Relaxed structures from a DFT study of Sn at the coherent interface of Ir(111) with Ru(0001)

They can include metastable forms and reference structures, such as a clean host or a free molecule. Learned potentials proposed many of the starting structures, and made any amorphous part.

A periodic cell (Ir71Ru48Sn), relaxed in r2SCAN with the first 24 atoms held:
120
Lattice="8.1561 4.7089 0 -8.1561 4.7089 0 0 0 21.8295" pbc="T T T"
Ru -1.365 2.355 18.34
Ru 1.353 2.355 18.34
Ru 4.072 2.355 18.34
Ru -5.443 4.709 18.34
Ru -2.725 4.709 18.34
Ru -0.006 4.709 18.34
Ru 2.713 4.709 18.34
Ru 5.431 4.709 18.34
Ru 8.15 4.709 18.34
Ru -1.365 7.064 18.34
Ru 1.353 7.064 18.34
Ru 4.072 7.064 18.34
Ir -0.006 1.57 20.512
Ir 2.712 1.57 20.512
Ir -4.084 3.924 20.512
Ir -1.365 3.924 20.512
Ir 1.353 3.924 20.512
Ir 4.072 3.924 20.512
Ir 6.791 3.924 20.512
Ir -2.725 6.279 20.512
Ir -0.006 6.279 20.512
Ir 2.713 6.279 20.512
Ir 5.431 6.279 20.512
Ir 1.353 8.633 20.512
Ir 1.355 0.784 0.934
Ir -2.724 3.14 0.931
Ir -0.006 3.14 0.924
Ir 2.714 3.14 0.928
Ir 5.431 3.141 0.934
Ir -4.083 5.495 0.924
Ir -1.365 5.494 0.924
Ir 1.352 5.493 0.934
Ir 4.072 5.495 0.924
Ir 6.792 5.495 0.924
Ir -0.005 7.849 0.928
Ir 2.713 7.848 0.924
Ir -1.363 2.356 3.139
Ir 1.352 2.359 3.143
Ir 4.071 2.351 3.143
Ir -5.452 4.716 3.125
Ir -2.723 4.711 3.139
Ir 0.004 4.715 3.125
Ir 2.719 4.711 3.143
Ir 5.433 4.698 3.126
Ir 8.146 4.71 3.143
Ir -1.362 7.061 3.143
Ir 1.358 7.068 3.143
Ir 4.072 7.064 3.138
Ir -4.103 3.935 5.325
Ir -1.346 3.936 5.326
Ir 5.431 6.257 5.325
Ir -0.011 1.572 5.365
Ir 2.709 1.571 5.359
Ir 1.355 3.927 5.358
Ir 4.072 3.92 5.359
Ir 6.79 3.921 5.359
Ir -2.725 6.274 5.365
Ir -0.003 6.279 5.358
Ir 2.717 6.281 5.365
Ir 1.35 8.636 5.359
Ir 1.354 0.785 7.578
Sn -2.725 3.14 7.601
Ir 0.029 3.138 7.578
Ir 2.713 3.14 7.581
Ir 5.432 3.14 7.578
Ir -4.101 5.525 7.578
Ir -1.349 5.525 7.578
Ir 1.353 5.494 7.578
Ir 4.054 5.464 7.577
Ir 6.809 5.464 7.578
Ir -0.006 7.848 7.581
Ir 2.678 7.847 7.577
Ir 1.358 2.352 9.833
Ir 4.073 2.359 9.834
Ir -5.437 4.707 9.83
Ir -0.01 4.707 9.829
Ir 2.71 4.708 9.834
Ir 5.433 4.715 9.83
Ir 8.154 4.708 9.834
Ir -1.365 7.069 9.833
Ir 1.351 7.062 9.834
Ir -1.337 2.339 9.876
Ir -2.724 4.741 9.876
Ir 4.045 7.048 9.877
Ru -0.003 1.565 12.016
Ru 2.714 1.568 12.005
Ru -4.093 3.926 12.015
Ru -1.361 3.927 12.016
Ru 1.348 3.92 12.005
Ru 4.069 3.927 12.005
Ru 6.79 3.926 12.005
Ru -2.727 6.283 12.016
Ru -0.013 6.277 12.005
Ru 2.705 6.274 12.016
Ru 5.429 6.27 12.015
Ru 1.354 8.629 12.005
Ru -1.367 2.354 14.121
Ru 1.354 2.353 14.114
Ru 4.071 2.356 14.114
Ru -5.445 4.709 14.116
Ru -2.727 4.708 14.121
Ru -0.007 4.709 14.115
Ru 2.708 4.706 14.113
Ru 5.43 4.708 14.116
Ru 8.151 4.707 14.114
Ru -1.367 7.065 14.114
Ru 1.349 7.061 14.113
Ru 4.07 7.063 14.121
Ru -0.007 1.569 16.234
Ru 2.71 1.57 16.233
Ru -4.086 3.923 16.235
Ru -1.366 3.924 16.234
Ru 1.353 3.923 16.233
Ru 4.07 3.923 16.232
Ru 6.79 3.922 16.233
Ru -2.726 6.279 16.234
Ru -0.007 6.279 16.233
Ru 2.711 6.278 16.234
Ru 5.43 6.278 16.235
Ru 1.351 8.632 16.232

A periodic cell (Ir71Ru48Sn), relaxed in r2SCAN with the first 24 atoms held:
120
Lattice="8.1561 4.7089 0 -8.1561 4.7089 0 0 0 21.8295" pbc="T T T"
Ru -1.365 2.355 18.34
Ru 1.353 2.355 18.34
Ru 4.072 2.355 18.34
Ru -5.443 4.709 18.34
Ru -2.725 4.709 18.34
Ru -0.006 4.709 18.34
Ru 2.713 4.709 18.34
Ru 5.431 4.709 18.34
Ru 8.15 4.709 18.34
Ru -1.365 7.064 18.34
Ru 1.353 7.064 18.34
Ru 4.072 7.064 18.34
Ir -0.006 1.57 20.512
Ir 2.712 1.57 20.512
Ir -4.084 3.924 20.512
Ir -1.365 3.924 20.512
Ir 1.353 3.924 20.512
Ir 4.072 3.924 20.512
Ir 6.791 3.924 20.512
Ir -2.725 6.279 20.512
Ir -0.006 6.279 20.512
Ir 2.713 6.279 20.512
Ir 5.431 6.279 20.512
Ir 1.353 8.633 20.512
Ir 1.355 0.785 0.929
Ir -2.724 3.14 0.927
Ir -0.005 3.14 0.928
Ir 2.715 3.141 0.927
Ir 5.432 3.138 0.927
Ir -4.085 5.495 0.927
Ir -1.365 5.495 0.929
Ir 1.356 5.495 0.927
Ir 4.072 5.494 0.93
Ir 6.791 5.495 0.927
Ir -0.006 7.847 0.927
Ir 2.712 7.85 0.927
Ir -0.004 0.002 3.136
Ir -1.364 2.356 3.14
Ir 1.354 2.355 3.136
Ir 4.074 2.355 3.139
Ir -5.44 4.708 3.145
Ir -2.723 4.71 3.136
Ir -0.005 4.71 3.136
Ir 2.713 4.709 3.145
Ir 5.433 4.711 3.136
Ir -1.365 7.067 3.145
Ir 1.355 7.065 3.139
Ir 4.074 7.064 3.136
Ir -4.093 3.929 5.342
Ir 1.362 3.929 5.341
Ir -1.366 8.623 5.342
Ir -0.005 1.57 5.351
Ir 2.711 1.573 5.358
Ir -1.365 3.925 5.351
Ir 4.076 3.924 5.358
Ir -2.727 6.276 5.357
Ir -0.004 6.276 5.358
Ir 2.715 6.282 5.358
Ir 5.431 6.278 5.352
Ir 1.349 8.633 5.357
Ir -2.745 3.152 7.541
Ir 0.015 3.151 7.54
Ir 6.792 5.471 7.542
Ir 1.35 0.787 7.575
Ir 2.715 3.141 7.571
Ir 5.433 3.137 7.571
Ir -4.086 5.495 7.57
Ir -1.365 5.49 7.575
Ir 1.356 5.495 7.571
Ir 4.077 5.497 7.574
Ir -0.007 7.846 7.57
Ir 2.711 7.851 7.571
Sn -1.365 2.355 9.806
Ir 1.401 2.354 9.821
Ir 4.072 2.354 9.83
Ir -5.442 4.709 9.831
Ir 2.711 4.708 9.83
Ir 5.406 4.669 9.82
Ir -2.749 4.754 9.82
Ir 0.017 4.751 9.821
Ir -1.365 7.065 9.831
Ir 1.353 7.064 9.83
Ir 4.025 7.062 9.82
Ir 0.021 9.375 9.82
Ru 0.013 1.555 12.046
Ru 2.707 1.569 12.004
Ru -4.076 3.917 11.997
Ru -1.369 3.948 12.046
Ru 1.341 3.917 11.997
Ru 4.07 3.925 12.003
Ru 6.788 3.935 11.997
Ru -2.726 6.275 12.004
Ru -0.01 6.275 12.004
Ru 2.713 6.277 12.003
Ru 5.406 6.264 12.047
Ru 1.349 8.634 12.004
Ru -1.368 2.353 14.105
Ru 1.359 2.359 14.122
Ru 4.07 2.353 14.112
Ru -5.44 4.705 14.113
Ru -2.735 4.712 14.123
Ru 0.001 4.712 14.122
Ru 2.706 4.705 14.111
Ru 5.43 4.7 14.122
Ru -1.367 7.068 14.113
Ru 1.351 7.063 14.112
Ru 4.063 7.067 14.122
Ru -0.008 9.408 14.123
Ru -0.009 1.57 16.233
Ru 2.714 1.568 16.235
Ru -4.086 3.924 16.229
Ru -1.367 3.922 16.233
Ru 1.353 3.924 16.229
Ru 4.067 3.922 16.236
Ru 6.789 3.923 16.23
Ru -2.727 6.281 16.235
Ru -0.007 6.282 16.235
Ru 2.708 6.276 16.236
Ru 5.431 6.279 16.235
Ru 1.355 8.63 16.235

A slab (Ir71Ru48Sn), relaxed in r2SCAN with the first 24 atoms held:
120
Lattice="8.1561 4.7089 0 -8.1561 4.7089 0 0 0 32.53" pbc="T T F"
Ru -1.365 2.354 12.793
Ru 1.354 2.354 12.793
Ru 4.073 2.354 12.793
Ru -5.443 4.709 12.793
Ru -2.724 4.709 12.793
Ru -0.005 4.709 12.793
Ru 2.713 4.709 12.793
Ru 5.432 4.709 12.793
Ru 8.151 4.709 12.793
Ru -1.365 7.063 12.793
Ru 1.354 7.063 12.793
Ru 4.073 7.063 12.793
Ir -0.005 1.57 14.965
Ir 2.713 1.569 14.965
Ir -4.083 3.924 14.965
Ir -1.365 3.924 14.965
Ir 1.354 3.924 14.965
Ir 4.073 3.924 14.965
Ir 6.791 3.924 14.965
Ir -2.724 6.278 14.965
Ir -0.005 6.278 14.965
Ir 2.713 6.278 14.965
Ir 5.432 6.278 14.965
Ir 1.354 8.633 14.965
Ru -0.006 1.569 6.504
Ru 2.713 1.569 6.504
Ru -4.084 3.924 6.504
Ru -1.365 3.923 6.504
Ru 1.353 3.924 6.504
Ru 4.072 3.923 6.505
Ru 6.791 3.923 6.504
Ru -2.725 6.278 6.505
Ru -0.006 6.278 6.504
Ru 2.712 6.278 6.505
Ru 5.431 6.278 6.504
Ru 1.353 8.633 6.505
Ru -1.365 2.354 8.545
Ru 1.354 2.354 8.545
Ru 4.072 2.354 8.545
Ru -5.443 4.708 8.546
Ru -2.724 4.708 8.545
Ru -0.006 4.708 8.545
Ru 2.713 4.708 8.546
Ru 5.432 4.709 8.545
Ru 8.15 4.709 8.545
Ru -1.365 7.063 8.546
Ru 1.354 7.063 8.545
Ru 4.073 7.063 8.545
Ru -0.007 1.568 10.676
Ru 2.711 1.568 10.675
Ru -4.086 3.922 10.675
Ru -1.367 3.923 10.676
Ru 1.352 3.922 10.675
Ru 4.071 3.923 10.675
Ru 6.789 3.923 10.675
Ru -2.726 6.277 10.675
Ru -0.008 6.277 10.675
Ru 2.711 6.277 10.675
Ru 5.429 6.277 10.675
Ru 1.352 8.632 10.676
Ir -1.363 0.787 17.212
Ir 1.357 0.785 17.215
Ir -5.441 3.141 17.212
Ir -2.721 3.139 17.212
Ir -0.005 3.14 17.213
Ir 2.716 3.141 17.212
Ir 5.434 3.14 17.212
Ir -4.082 5.495 17.212
Ir -1.363 5.497 17.215
Ir 1.357 5.495 17.212
Ir 4.073 5.494 17.215
Ir -0.004 7.849 17.212
Ir -0.002 0.004 19.427
Ir -4.079 2.355 19.428
Ir -1.362 2.356 19.435
Ir 1.355 2.355 19.427
Ir 4.075 2.356 19.426
Ir -5.436 4.708 19.438
Ir -2.719 4.71 19.427
Ir -0.005 4.71 19.427
Ir 2.711 4.708 19.438
Ir 5.434 4.713 19.428
Ir -1.362 7.07 19.438
Ir 1.356 7.065 19.426
Ir -4.088 3.93 21.643
Ir 1.362 3.929 21.643
Ir -1.362 8.627 21.643
Ir -2.721 1.572 21.66
Ir -0.003 1.572 21.661
Ir 2.713 1.578 21.655
Ir -1.361 3.926 21.661
Ir 4.083 3.926 21.656
Ir -2.725 6.274 21.656
Ir 0.001 6.275 21.655
Ir 2.72 6.287 21.656
Ir 1.349 8.635 21.656
Ir -1.362 0.801 23.871
Ir 1.345 0.794 23.873
Ir -5.437 3.15 23.853
Ir -2.709 3.135 23.871
Ir -0.013 3.135 23.871
Ir 2.712 3.149 23.852
Ir -4.086 5.488 23.852
Ir -1.362 5.483 23.873
Ir 1.361 5.489 23.852
Ir 4.087 5.503 23.873
Ir -2.712 7.849 23.853
Ir -0.012 7.85 23.852
Ir 1.407 2.346 26.037
Ir 4.077 2.358 26.033
Ir -5.43 4.706 26.032
Ir 2.707 4.706 26.031
Ir 5.401 4.675 26.036
Ir -2.736 4.761 26.038
Ir 0.013 4.761 26.037
Ir -1.362 7.077 26.032
Ir 1.358 7.067 26.033
Ir 4.027 7.055 26.036
Ir 0.033 9.383 26.038
Sn -1.36 2.358 26.524

A slab (Ir72Ru48Sn), relaxed in r2SCAN with the first 24 atoms held:
121
Lattice="8.1561 4.7089 0 -8.1561 4.7089 0 0 0 32.53" pbc="T T F"
Ru -1.365 2.354 12.793
Ru 1.354 2.354 12.793
Ru 4.073 2.354 12.793
Ru -5.443 4.709 12.793
Ru -2.724 4.709 12.793
Ru -0.005 4.709 12.793
Ru 2.713 4.709 12.793
Ru 5.432 4.709 12.793
Ru 8.151 4.709 12.793
Ru -1.365 7.063 12.793
Ru 1.354 7.063 12.793
Ru 4.073 7.063 12.793
Ir -0.005 1.57 14.965
Ir 2.713 1.569 14.965
Ir -4.083 3.924 14.965
Ir -1.365 3.924 14.965
Ir 1.354 3.924 14.965
Ir 4.073 3.924 14.965
Ir 6.791 3.924 14.965
Ir -2.724 6.278 14.965
Ir -0.005 6.278 14.965
Ir 2.713 6.278 14.965
Ir 5.432 6.278 14.965
Ir 1.354 8.633 14.965
Ru -0.007 1.569 6.505
Ru 2.712 1.569 6.505
Ru -4.085 3.924 6.505
Ru -1.366 3.924 6.505
Ru 1.353 3.924 6.505
Ru 4.071 3.924 6.505
Ru 6.79 3.924 6.505
Ru -2.725 6.278 6.505
Ru -0.007 6.278 6.505
Ru 2.712 6.278 6.505
Ru 5.431 6.278 6.505
Ru 1.353 8.633 6.505
Ru -1.365 2.354 8.546
Ru 1.353 2.354 8.546
Ru 4.072 2.354 8.546
Ru -5.444 4.709 8.546
Ru -2.725 4.709 8.545
Ru -0.006 4.709 8.546
Ru 2.713 4.709 8.545
Ru 5.431 4.709 8.546
Ru 8.15 4.709 8.546
Ru -1.365 7.063 8.546
Ru 1.353 7.063 8.546
Ru 4.072 7.063 8.546
Ru -0.008 1.568 10.677
Ru 2.711 1.568 10.677
Ru -4.086 3.923 10.677
Ru -1.367 3.923 10.677
Ru 1.352 3.923 10.677
Ru 4.07 3.923 10.677
Ru 6.789 3.923 10.677
Ru -2.727 6.277 10.676
Ru -0.008 6.277 10.677
Ru 2.711 6.277 10.676
Ru 5.429 6.277 10.676
Ru 1.351 8.632 10.677
Ir 1.355 0.786 17.212
Ir -5.441 3.141 17.213
Ir -2.722 3.14 17.215
Ir -0.004 3.141 17.213
Ir 2.715 3.141 17.214
Ir 5.433 3.141 17.215
Ir -4.081 5.495 17.214
Ir -1.363 5.495 17.213
Ir 1.355 5.496 17.215
Ir 4.074 5.496 17.213
Ir 6.792 5.495 17.214
Ir -0.004 7.85 17.214
Ir -0.001 0.004 19.431
Ir -4.08 2.357 19.432
Ir -1.359 2.356 19.429
Ir 1.357 2.356 19.431
Ir 4.072 2.356 19.428
Ir -5.442 4.713 19.431
Ir -2.721 4.711 19.432
Ir -0.003 4.712 19.432
Ir 2.716 4.712 19.432
Ir 5.435 4.712 19.432
Ir -1.362 7.066 19.432
Ir 1.357 7.07 19.429
Ir -2.726 1.576 21.653
Ir -0.004 1.574 21.658
Ir 2.717 1.573 21.658
Ir -6.8 3.926 21.658
Ir -4.082 3.928 21.659
Ir -1.366 3.929 21.653
Ir 1.356 3.927 21.659
Ir 4.079 3.929 21.653
Ir 6.795 3.928 21.659
Ir -2.718 6.285 21.653
Ir -0.003 6.277 21.653
Ir 2.715 6.277 21.653
Ir -1.354 0.795 23.862
Ir 1.357 0.789 23.888
Ir -5.448 3.147 23.863
Ir -2.722 3.144 23.864
Ir -0.003 3.134 23.863
Ir 2.718 3.133 23.861
Ir 5.435 3.143 23.863
Ir -4.088 5.504 23.861
Ir -1.361 5.498 23.868
Ir 1.357 5.497 23.864
Ir 4.076 5.498 23.868
Ir 0.007 7.855 23.862
Ir -1.374 2.366 26.032
Ir 4.087 2.365 26.032
Ir -2.714 4.717 26.035
Ir -0.01 4.716 26.035
Ir 2.723 4.717 26.035
Ir 5.428 4.716 26.035
Ir -1.362 7.059 26.035
Ir 1.357 7.053 26.032
Ir 4.075 7.059 26.035
Ir 1.357 2.423 26.082
Ir -5.383 4.681 26.082
Ir 8.097 4.68 26.081
Sn 1.356 0.788 28.224

A slab (Ir72Ru48Sn), relaxed in r2SCAN with the first 24 atoms held:
121
Lattice="8.1561 4.7089 0 -8.1561 4.7089 0 0 0 32.53" pbc="T T F"
Ru -1.365 2.354 12.793
Ru 1.354 2.354 12.793
Ru 4.073 2.354 12.793
Ru -5.443 4.709 12.793
Ru -2.724 4.709 12.793
Ru -0.005 4.709 12.793
Ru 2.713 4.709 12.793
Ru 5.432 4.709 12.793
Ru 8.151 4.709 12.793
Ru -1.365 7.063 12.793
Ru 1.354 7.063 12.793
Ru 4.073 7.063 12.793
Ir -0.005 1.57 14.965
Ir 2.713 1.569 14.965
Ir -4.083 3.924 14.965
Ir -1.365 3.924 14.965
Ir 1.354 3.924 14.965
Ir 4.073 3.924 14.965
Ir 6.791 3.924 14.965
Ir -2.724 6.278 14.965
Ir -0.005 6.278 14.965
Ir 2.713 6.278 14.965
Ir 5.432 6.278 14.965
Ir 1.354 8.633 14.965
Ru -0.007 1.569 6.504
Ru 2.712 1.569 6.504
Ru -4.085 3.924 6.504
Ru -1.366 3.923 6.504
Ru 1.353 3.923 6.504
Ru 4.072 3.923 6.504
Ru 6.79 3.923 6.504
Ru -2.725 6.278 6.504
Ru -0.007 6.278 6.504
Ru 2.712 6.278 6.504
Ru 5.431 6.278 6.504
Ru 1.353 8.632 6.504
Ru -1.365 2.354 8.545
Ru 1.353 2.354 8.545
Ru 4.072 2.354 8.545
Ru -5.443 4.709 8.545
Ru -2.724 4.708 8.545
Ru -0.006 4.708 8.545
Ru 2.713 4.708 8.545
Ru 5.431 4.708 8.545
Ru 8.15 4.709 8.545
Ru -1.365 7.063 8.545
Ru 1.353 7.063 8.545
Ru 4.072 7.063 8.545
Ru -0.008 1.568 10.677
Ru 2.711 1.568 10.676
Ru -4.086 3.923 10.676
Ru -1.367 3.922 10.677
Ru 1.351 3.922 10.676
Ru 4.07 3.923 10.676
Ru 6.789 3.923 10.677
Ru -2.727 6.277 10.676
Ru -0.008 6.277 10.676
Ru 2.711 6.277 10.677
Ru 5.43 6.277 10.676
Ru 1.351 8.632 10.677
Ir 1.355 0.785 17.214
Ir -2.722 3.139 17.213
Ir -0.004 3.139 17.214
Ir 2.715 3.139 17.213
Ir 5.434 3.139 17.214
Ir -4.081 5.493 17.215
Ir -1.363 5.494 17.214
Ir 1.356 5.494 17.215
Ir 4.074 5.494 17.214
Ir 6.794 5.494 17.214
Ir -0.004 7.849 17.213
Ir 2.716 7.848 17.214
Ir -0.002 0.002 19.432
Ir -1.36 2.354 19.432
Ir 1.355 2.353 19.432
Ir 4.075 2.354 19.429
Ir -5.438 4.708 19.433
Ir -2.72 4.708 19.429
Ir -0.002 4.711 19.433
Ir 2.715 4.708 19.429
Ir 5.434 4.708 19.433
Ir -1.361 7.065 19.43
Ir 1.357 7.065 19.429
Ir 4.077 7.063 19.43
Ir -4.087 3.928 21.65
Ir 4.083 3.928 21.65
Ir -0.002 6.27 21.65
Ir -0.003 1.569 21.669
Ir 2.717 1.57 21.657
Ir -1.363 3.924 21.657
Ir 1.358 3.924 21.657
Ir -2.721 6.278 21.659
Ir 2.716 6.278 21.659
Ir 5.434 6.279 21.656
Ir -1.361 8.631 21.656
Ir 1.357 8.631 21.657
Ir -2.728 3.143 23.841
Ir 2.724 3.143 23.839
Ir -0.002 7.839 23.841
Ir -1.352 0.789 23.884
Ir 1.349 0.79 23.885
Ir -5.441 3.144 23.869
Ir -0.001 3.129 23.885
Ir 5.439 3.144 23.868
Ir -4.086 5.494 23.868
Ir -1.358 5.489 23.869
Ir 1.355 5.488 23.868
Ir 4.082 5.493 23.868
Ir 4.077 2.353 26.031
Ir -5.419 4.696 26.043
Ir -2.721 4.71 26.03
Ir -0.002 4.732 26.043
Ir 2.717 4.71 26.031
Ir 5.414 4.696 26.043
Ir -1.361 7.061 26.031
Ir 1.358 7.061 26.03
Ir 4.075 7.063 26.031
Ir -1.388 2.369 26.085
Ir 1.384 2.369 26.085
Ir -0.002 9.386 26.085
Sn -0.001 1.57 28.256

A slab (Ir71Ru48Sn), relaxed in r2SCAN with the first 24 atoms held:
120
Lattice="8.1561 4.7089 0 -8.1561 4.7089 0 0 0 32.53" pbc="T T F"
Ru -1.365 2.354 12.793
Ru 1.354 2.354 12.793
Ru 4.073 2.354 12.793
Ru -5.443 4.709 12.793
Ru -2.724 4.709 12.793
Ru -0.005 4.709 12.793
Ru 2.713 4.709 12.793
Ru 5.432 4.709 12.793
Ru 8.151 4.709 12.793
Ru -1.365 7.063 12.793
Ru 1.354 7.063 12.793
Ru 4.073 7.063 12.793
Ir -0.005 1.57 14.965
Ir 2.713 1.569 14.965
Ir -4.083 3.924 14.965
Ir -1.365 3.924 14.965
Ir 1.354 3.924 14.965
Ir 4.073 3.924 14.965
Ir 6.791 3.924 14.965
Ir -2.724 6.278 14.965
Ir -0.005 6.278 14.965
Ir 2.713 6.278 14.965
Ir 5.432 6.278 14.965
Ir 1.354 8.633 14.965
Ru -0.007 1.57 6.504
Ru 2.712 1.57 6.504
Ru -4.084 3.925 6.504
Ru -1.367 3.925 6.504
Ru 1.353 3.925 6.504
Ru 4.071 3.925 6.504
Ru 6.79 3.924 6.504
Ru -2.725 6.279 6.504
Ru -0.007 6.279 6.504
Ru 2.712 6.279 6.504
Ru 5.431 6.28 6.504
Ru 1.352 8.634 6.504
Ru -1.366 2.355 8.545
Ru 1.353 2.355 8.545
Ru 4.072 2.355 8.545
Ru -5.443 4.71 8.546
Ru -2.725 4.71 8.545
Ru -0.006 4.71 8.546
Ru 2.713 4.71 8.545
Ru 5.431 4.709 8.546
Ru 8.15 4.71 8.545
Ru -1.366 7.064 8.545
Ru 1.353 7.064 8.545
Ru 4.072 7.064 8.545
Ru -0.008 1.569 10.675
Ru 2.71 1.569 10.675
Ru -4.086 3.923 10.676
Ru -1.367 3.923 10.676
Ru 1.352 3.923 10.675
Ru 4.07 3.923 10.675
Ru 6.789 3.923 10.675
Ru -2.726 6.278 10.675
Ru -0.008 6.278 10.675
Ru 2.711 6.278 10.675
Ru 5.429 6.278 10.676
Ru 1.351 8.632 10.675
Ir -1.362 0.786 17.209
Ir 1.358 0.784 17.221
Ir -2.723 3.14 17.218
Ir -0.003 3.139 17.21
Ir 2.715 3.14 17.215
Ir 5.434 3.143 17.221
Ir -4.081 5.495 17.209
Ir -1.364 5.495 17.21
Ir 1.353 5.493 17.221
Ir 4.073 5.494 17.21
Ir -0.004 7.849 17.215
Ir 2.715 7.848 17.21
Ir -1.362 2.355 19.431
Ir 1.355 2.358 19.434
Ir 4.074 2.353 19.433
Ir -5.448 4.714 19.421
Ir -2.721 4.71 19.431
Ir 0.004 4.714 19.421
Ir 2.719 4.71 19.434
Ir 5.434 4.701 19.421
Ir 8.151 4.71 19.433
Ir -1.361 7.062 19.434
Ir 1.358 7.066 19.434
Ir 4.075 7.064 19.432
Ir -4.102 3.938 21.632
Ir -1.341 3.937 21.632
Ir 5.435 6.254 21.632
Ir -0.011 1.574 21.666
Ir 2.715 1.575 21.665
Ir 1.361 3.924 21.665
Ir 4.071 3.921 21.666
Ir -2.722 6.27 21.666
Ir -0.002 6.283 21.665
Ir 2.723 6.283 21.667
Ir -1.359 8.63 21.665
Ir 1.352 8.632 21.666
Ir 1.355 0.787 23.871
Sn -2.723 3.139 23.912
Ir 0.023 3.14 23.882
Ir 2.715 3.139 23.876
Ir 5.435 3.137 23.871
Ir -4.095 5.518 23.884
Ir -1.349 5.516 23.882
Ir 1.357 5.495 23.873
Ir 4.061 5.472 23.882
Ir 6.807 5.47 23.884
Ir -0.004 7.848 23.876
Ir 2.689 7.848 23.882
Ir 1.364 2.364 26.049
Ir 4.065 2.358 26.048
Ir 2.719 4.699 26.048
Ir -1.35 7.066 26.049
Ir 1.35 7.072 26.048
Ir -0.005 9.408 26.048
Ir -1.337 2.341 26.104
Ir -5.424 4.7 26.05
Ir -2.721 4.739 26.105
Ir -0.018 4.7 26.053
Ir 5.435 4.728 26.05
Ir 4.05 7.049 26.107

A slab (Ir72Ru48Sn), relaxed in r2SCAN with the first 24 atoms held:
121
Lattice="8.1561 4.7089 0 -8.1561 4.7089 0 0 0 32.53" pbc="T T F"
Ru -1.365 2.354 12.793
Ru 1.354 2.354 12.793
Ru 4.073 2.354 12.793
Ru -5.443 4.709 12.793
Ru -2.724 4.709 12.793
Ru -0.005 4.709 12.793
Ru 2.713 4.709 12.793
Ru 5.432 4.709 12.793
Ru 8.151 4.709 12.793
Ru -1.365 7.063 12.793
Ru 1.354 7.063 12.793
Ru 4.073 7.063 12.793
Ir -0.005 1.57 14.965
Ir 2.713 1.569 14.965
Ir -4.083 3.924 14.965
Ir -1.365 3.924 14.965
Ir 1.354 3.924 14.965
Ir 4.073 3.924 14.965
Ir 6.791 3.924 14.965
Ir -2.724 6.278 14.965
Ir -0.005 6.278 14.965
Ir 2.713 6.278 14.965
Ir 5.432 6.278 14.965
Ir 1.354 8.633 14.965
Sn 1.351 0.78 4.279
Ru -0.023 1.576 6.481
Ru 2.727 1.577 6.481
Ru -4.082 3.92 6.496
Ru -1.367 3.918 6.505
Ru 1.352 3.927 6.496
Ru 4.07 3.917 6.505
Ru 6.784 3.919 6.496
Ru -2.731 6.279 6.505
Ru -0.004 6.281 6.505
Ru 2.708 6.279 6.505
Ru 5.435 6.278 6.505
Ru 1.351 8.613 6.482
Ru -5.443 4.707 8.55
Ru -2.725 4.711 8.54
Ru -0.01 4.707 8.54
Ru 2.715 4.707 8.54
Ru 5.43 4.711 8.541
Ru -1.364 7.06 8.541
Ru 4.069 7.059 8.54
Ru -1.371 2.356 8.56
Ru 1.353 2.355 8.55
Ru 4.076 2.356 8.561
Ru 8.148 4.707 8.55
Ru 1.353 7.057 8.561
Ru -0.007 1.567 10.669
Ru 2.709 1.567 10.669
Ru -4.085 3.922 10.677
Ru -1.367 3.924 10.676
Ru 1.351 3.924 10.677
Ru 4.07 3.924 10.676
Ru 6.787 3.921 10.677
Ru -2.725 6.276 10.676
Ru -0.01 6.276 10.675
Ru 2.713 6.276 10.675
Ru 5.428 6.275 10.675
Ru 1.351 8.633 10.669
Ir 1.356 0.786 17.213
Ir -2.722 3.14 17.214
Ir -0.004 3.14 17.214
Ir 2.715 3.14 17.214
Ir 5.434 3.14 17.214
Ir -4.082 5.495 17.214
Ir -1.363 5.495 17.214
Ir 1.356 5.495 17.214
Ir 4.074 5.495 17.214
Ir 6.793 5.495 17.214
Ir -0.004 7.849 17.214
Ir 2.715 7.849 17.214
Ir -0.002 0.002 19.431
Ir -4.08 2.356 19.431
Ir -1.362 2.357 19.43
Ir 1.357 2.357 19.431
Ir 4.076 2.357 19.43
Ir -5.44 4.711 19.431
Ir -2.721 4.711 19.431
Ir -0.002 4.711 19.431
Ir 2.716 4.711 19.431
Ir 5.435 4.711 19.431
Ir -1.362 7.065 19.431
Ir 1.357 7.065 19.43
Ir -2.721 1.572 21.658
Ir -0.002 1.571 21.657
Ir 2.716 1.571 21.658
Ir -6.799 3.926 21.657
Ir -4.081 3.926 21.658
Ir -1.362 3.926 21.658
Ir 1.357 3.926 21.658
Ir 4.075 3.926 21.658
Ir 6.794 3.926 21.658
Ir -2.722 6.28 21.658
Ir -0.003 6.28 21.658
Ir 2.716 6.28 21.658
Ir -1.362 0.787 23.865
Ir 1.357 0.787 23.866
Ir -5.44 3.141 23.865
Ir -2.721 3.142 23.865
Ir -0.002 3.141 23.865
Ir 2.716 3.141 23.865
Ir 5.435 3.142 23.865
Ir -4.08 5.496 23.865
Ir -1.362 5.496 23.865
Ir 1.357 5.496 23.865
Ir 4.076 5.496 23.865
Ir -0.002 7.85 23.865
Ir -0.002 0.002 26.036
Ir -4.08 2.357 26.036
Ir -1.362 2.357 26.036
Ir 1.357 2.357 26.036
Ir 4.076 2.357 26.036
Ir -5.44 4.711 26.036
Ir -2.721 4.711 26.036
Ir -0.002 4.711 26.036
Ir 2.717 4.711 26.036
Ir 5.435 4.711 26.036
Ir -1.361 7.066 26.036
Ir 1.357 7.066 26.036
